- ordered Hg0.25Zn0.75S0.5Te0.5 in No. 160: r²SCAN (remark: without LO-TO splitting) highest zone-center phonon frequency 326 cm⁻¹
- hafnium tungstate in No. 164, +0.8% biaxial strain in the (0001) plane: HSE06+D3 computed band gap 5.26 eV
- CaPd2AsP3 in Imm2, +1.2% biaxial strain in the (001) plane: HSE06 volume 20.0 Å³ per atom
- Nb3Ag2 in I4/mmm: MACE-MPA-0 (machine-learned potential) elastic constant C44 59.45 GPa, Poisson's ratio (Hill average) 0.340, longitudinal speed of sound in a polycrystal 4.554 km/s, transverse speed of sound in a polycrystal 2.241 km/s, elastic Debye temperature 284.9 K
- cesium dichlorobromide in No. 194: LDA elastic constant C44 -1.11 GPa
- Ba2Ag5BiSe2S4 in C2/m: r²SCAN mean electronic relative permittivity 8.081, long-wavelength refractive index (mean over directions) 2.843
- ordered CaAl0.5Ga0.5NbO5 in No. 5: r²SCAN (remark: without LO-TO splitting) highest zone-center phonon frequency 905 cm⁻¹
- NbIrCo in P63/mmc, at 12 GPa: PET-OMAD-S (machine-learned potential) lowest optical phonon at the zone centre (negative if imaginary) 121.2 cm⁻¹
- NbRh5 in No. 65: r²SCAN lowest optical phonon at the zone centre (negative if imaginary) 145.5 cm⁻¹
- lithium platinate in No. 12, +2.25% uniaxial strain along [100], other dimensions held: PBEsol static dielectric constant 24.7
- C4MoNbTi6 in No. 160: SOGGA volume 12.8 Å³ per atom
- Al2As5Bi2In5 in No. 160: PET-MAD-S 1.6 (machine-learned potential) bulk modulus 52 GPa
- Mo4W5 in No. 139, -3% biaxial strain in the (100) plane: PET-OMAD-S (machine-learned potential) volume 15.0 Å³ per atom
- SSc2 in No. 129: PET-OMat-S (machine-learned potential) volume 20.9 Å³ per atom
- Al2GaN3 in No. 164: PBEsol lowest optical phonon at the zone centre (negative if imaginary) 168.2 cm⁻¹, mean lattice thermal conductivity at 300 K 19.45 W/(m K), lattice thermal conductivity across the c axis at 300 K 20.69 W/(m K), lattice thermal conductivity along the c axis at 300 K 16.97 W/(m K), mean lattice thermal conductivity at 300 K with a single isotope of each element 19.56 W/(m K)
- Li2MnSe4Sn in No. 82, +3% biaxial strain in the (001) plane: SevenNet-l3i5 (machine-learned potential) highest zone-centre vibration of the computed cell 302.5 cm⁻¹, energy relative to the unstrained cell 4.325 meV/atom, mean in-plane stress, positive in tension 0.861 GPa
- GaLiSe4Zn2 in No. 121: MACE-MPA-0 (machine-learned potential) shear modulus (Hill average) 22.45 GPa, Young's modulus (Hill average) 57.99 GPa, elastic constant C11 62.90 GPa, elastic constant C12 34.97 GPa, elastic constant C13 38.69 GPa, elastic constant C33 67.76 GPa
- InAlSe2 in Cc: GW (G0W0 from HSE06) computed band gap 2.17 eV
- Ga3AlSb4 in Pmm2: PBEsol formation energy -0.12 eV per atom
- InGaAl2Sb4 in Amm2: HSE06 computed smallest direct gap 0.795 eV
- CaAl2Si2-type BaCd2As2 in P-3m1, at 0.5 GPa: r²SCAN volume 27.5 Å³ per atom
- Cd3Mg3S2Se4 in No. 164: r²SCAN bulk modulus 72 GPa
- F4LiRh in No. 65, +2.4% uniaxial strain along [010], other dimensions held: Hartree-Fock+SOC (remark: without LO-TO splitting) highest zone-center phonon frequency 606 cm⁻¹
- Mg4NbO2S3 in No. 8: AM05 density of states within about 0.4 eV of the Fermi level 0.428 states/eV per atom
- BHfNNb in No. 160: LDA volume 11.6 Å³ per atom
- ordered Sn0.25Si0.75 in No. 10, on the lattice of GeSi3: r2SCAN+rVV10 density of states within about 0.2 eV of the Fermi level 0.051 states/eV per atom
- cubic gallium antimonide, +3.6% shear strain between [001] and [110]: HSE06 computed band gap 0.66 eV [lab value: unstrained GaSb (cubic, F-43m): band gap = 0.72 eV (300 K)]
- ordered CaLaAgSe0.5S2.5 in No. 8: WC mean electron effective mass 0.44 electron masses
- WTlOBr4 in C2/m: r2SCAN+rVV10 lattice constant a 12.98 Å, lattice constant b 3.782 Å, lattice constant c 7.775 Å, density 6.632 g/cm³, mean distance to the nearest neighbour 2.449 Å, β of the conventional cell 108.3 °
- AuZn5 in P-62m, -1% biaxial strain in the (0001) plane: HSE06 lowest optical phonon at the zone centre (negative if imaginary) 83.70 cm⁻¹
- Ge5Si in No. 119, +0.8% biaxial strain in the (001) plane: GFN1-xTB (tight binding) computed smallest direct gap 0.193 eV
- GaAlN2 in P4/mmm, -3% uniaxial strain along [100]: PBEsol energy relative to the unstrained cell 12.70 meV/atom, uniaxial stress, positive in tension -15.60 GPa